DFT results

GaIn$_{2}$AsSb$_{2}$ (space group P3m1), +1.5% (0001) biaxial strain
functional: r2SCAN
strain perpendicular to the (0001) plane: -0.789 %